Computed values

Within r²SCAN+rVV10, ordered K0.5Li0.5CeSe2 [Cmcm, #63] is found to have an electron effective mass of 1.00 m₀.